First-principles data

r2SCAN+rVV10 run on clean (110) surface of molybdenum, reaction Ru(EtCp)2 → C14H17Ru* + H* (by C-H scission; Ru(EtCp)2 = bis(ethylcyclopentadienyl)ruthenium) at a full inhibitor layer of trimethoxy(propyl)silane (bound by Si(nPr)(OMe)3 → SiC5H13O2* + CH2O* + ½ H2; 2.0 per nm²), 1.54 nm² of surface per supercell (remark: an unconfirmed saddle) finished: Bader charge of the reacting Mo atom at the transition state = 0.24 e, Bader charge of the reacting C atom at the transition state = -0.34 e, Bader charge of the reacting H atom at the transition state = -0.14 e